{"formula": "Cl⁻ formation from gas-phase CuCl by electron attachment with loss of atomic Cu", "xc": "ωB97M-V//ωB97X-D3(BJ)", "remark": "not checked against measurements", "reaction threshold energy from thermochemistry at 0 K [eV]": 0.21}
{"formula": "gas-phase reaction S(OH) → S + OH", "xc": "PBE0-D3(BJ)", "remark": "not checked against measurements", "bond dissociation enthalpy, ΔH_298 [kJ/mol]": 322.8, "entropy change of the reaction at 298 K and 1 bar [J/(mol K)]": 111}
{"formula": "single gas-phase pair of neutral Be and Os atoms", "case": "lowest state found, E(AB) − E(A) − E(B)", "xc": "scalar-relativistic MP2", "remark": "not checked against measurements", "interatomic potential energy U(r) at r = 0.45 Å [eV]": 658.7, "interatomic potential energy U(r) at r = 0.5 Å [eV]": 479.4, "interatomic potential energy U(r) at r = 0.6 Å [eV]": 268.3}
{"formula": "4H-SiC", "sg": "P63mc", "case": "complex formed by a C monovacancy and Si-site Ge, 4H polytype, charge -1, spin 1/2, on the hexagonal site of C and the hexagonal site of Si, about C1 symmetry, nucleus: Si with 4 C at 1.88 to 1.90 Å, 3.09 Å from the atom with the most spin", "xc": "PBEsol on HSE06 geometries", "Voronoi spin population of the atom [electrons]": 0.025}